Computed values

1. LaZr$_{2}$Ni [#123]: optB86b-vdW density of states within about 0.2 eV of the Fermi energy 1.302 states/eV per atom, average Fermi velocity 2.515 10⁵ m/s
2. NaLaSnO$_{4}$ [#129]: PBEsol V/N 14 Å3/atom
3. TiCuSiP [#129], in the unit cell of ZrCuSiP: PBEsol electrical resistivity at 300 K 32 uOhm cm
4. Cs$_{2}$TiF$_{4}$Cl$_{2}$ [#12], at a pressure of 2 GPa: HSE06 (remark: without LO-TO splitting) maximum zone-center phonon frequency (no LO-TO splitting) 596 1/cm
5. Y$_{2}$CuGa [#123]: PBEsol+SOC (remark: doubtful: it includes the strain energy of another functional's geometry) ΔE$_{f}$ -0.4 eV/atom
6. magnesium pyrovanadate (Mg$_{2}$V$_{2}$O$_{7}$) [#12]: r²SCAN hole effective mass (harmonic mean over directions) 2.250 m_e
7. TaPd [#129], (001)-plane biaxial strain: +3%, cell clamped out of plane: PBEsol+SOC density of states within about 0.2 eV of the Fermi energy 0.625 states/eV per atom, average Fermi velocity 4.021 10⁵ m/s
8. Hf2ZrN [Immm]: N12 ΔE$_{f}$ -0.9 eV/atom